HSE06 gives H-decorated O vacancy near the interface of amorphous HfO₂ on amorphous Al₂O₃ (1.9 Å into the a-Al₂O₃ from interface 1) (remark: one site in one model; a lower structure may be missing; the passivant doesn't stay bonded at the defect; binding against interstitial H probably comes from the glass's unlike sites, not an attraction; not checked against measurements) a binding energy of H relative to interstitial H at 4.6 Å into the amorphous Al₂O₃, positive for bound, E_F at the a-HfO₂ midgap of 0.35 eV.